Calculated properties

Ni2GeO4 (Fd-3m), at 8 GPa; PET-OMat-S (machine-learned potential) (remark: without LO-TO splitting); top zone-centre optical mode 749 cm^-1
Cu3Pt (C2/m, no. 12), cell parameters taken from PtAu3; MACE-MPA-0 (machine-learned potential) (remark: without LO-TO splitting); top zone-centre optical mode 104 cm^-1